AgCuAl<sub>6</sub> in No. 225, Pt replacing Cu, on 1 of 4 sublattice sites
functional: MACE-MPA-0 (machine-learned potential)
substitutional energy: -1.77 eV

Mg<sub>5</sub>Y<sub>6</sub>Bi in No. 71, neutral Y vacancy (next to 1 Bi, 7 Mg and 6 Y), 24-atom host supercell, chemical potentials taken from the elemental phases
functional: PET-OMat-S (machine-learned potential)
defect formation enthalpy ΔH<sub>f</sub>: 1.37 eV